Calculated properties

r2SCAN+U run on rhombohedral C₂CaO₆V (R-3, No. 148) finished: mean spins with what they induce (V) = 3 μB
r2SCAN+U run on monoclinic La₂LiO₆W (P2₁/c, No. 14) finished: mean spins with what they induce (W) = 1 μB
r2SCAN meta-GGA run on TiCoSn (Pnma) finished: mean spins with what they induce (Co) = 1.26 μB
r2SCAN+U run on rhombohedral Cs₂F₁₂NaTi₃ (R-3m, No. 166) finished: mean spins with what they induce (Ti) = 1 μB
r2SCAN meta-GGA run on orthorhombic perovskite NaO₃Os finished: mean spins with what they induce (Os) = 2.14 μB
r2SCAN+U run on monoclinic F₇MnSc (P2₁, No. 4) finished: mean spins with what they induce (Mn) = 3 μB
r2SCAN+U run on monoclinic CrO₃Rb₂ (C2/c, No. 15) finished: mean spins with what they induce (Cr) = 2 μB
r2SCAN+U run on orthorhombic EuHf₂O₆Sr (Cmmm, No. 65) finished: mean spins with what they induce (Eu) = 6.99 μB
r2SCAN+U+rVV10 run on Cs2WBr2F4 (I4/mmm) finished: mean spins with what they induce (W) = 2 μB
r2SCAN meta-GGA run on monoclinic MgO₁₂Ru₂Sr₆ (C2/m, No. 12) finished: mean spins with what they induce (Ru) = 2.75 μB
r2SCAN meta-GGA run on hexagonal Hf₂Mn₃Si (P6₃/mmc, No. 194) finished: mean spins with what they induce (Mn) = 1.82 μB
r2SCAN+U+rVV10 run on rhombohedral I₈Li₂Mn₃ (R-3m, No. 166) finished: mean spins with what they induce (Mn) = 5 μB
r2SCAN meta-GGA run on Zr2Co3Ru (R-3m) finished: mean spins with what they induce (Co) = 1.27 μB
r2SCAN+U run on monoclinic CCl₂Eu₂N₂ (C2/m, No. 12) finished: mean spins with what they induce (Eu) = 6.99 μB
r2SCAN meta-GGA run on hexagonal Br₁₂K₅V₃ (P-62m, No. 189) finished: mean spins with what they induce (V) = 2.66 μB
r2SCAN+U run on LiEuGe2 (Pnma) finished: mean spins with what they induce (Eu) = 7.12 μB
r2SCAN meta-GGA run on monoclinic AgBiF₅ (C2/c, No. 15) finished: mean spins with what they induce (Ag) = 0.90 μB
r2SCAN meta-GGA run on monoclinic LiMo₂O₁₂Y₅ (Cm, No. 8) finished: mean spins with what they induce (Mo) = 1.21 μB
r2SCAN meta-GGA run on monoclinic CuMnO₂ (C2/m, No. 12) finished: mean spins with what they induce (Mn) = 3.93 μB
r2SCAN meta-GGA run on V2MnRu (Fm-3m) finished: mean spins with what they induce (V) = 1.29 μB, mean spins with what they induce (Mn) = 2.6 μB
r2SCAN+U run on rhombohedral Mn₃O₆W (R-3, No. 148) finished: mean spins with what they induce (Mn) = 5 μB
r2SCAN meta-GGA run on YMnW2O8 (P1) finished: mean spins with what they induce (Mn) = 4.84 μB
r2SCAN meta-GGA run on monoclinic Ra₂S₄V (P2₁/m, No. 11) (remark: With all its spins parallel, the crystal lies 25 meV per spin above this order in r2SCAN+rVV10, which is far more than in the model. So its spins don't follow the model, and none of these values can be relied on) finished: mean spins with what they induce (V) = 1 μB
r2SCAN meta-GGA run on monoclinic CuO₁₂Ru₂Sr₆ (C2/m, No. 12) finished: mean spins with what they induce (Cu) = 0.98 μB, mean spins with what they induce (Ru) = 2.8 μB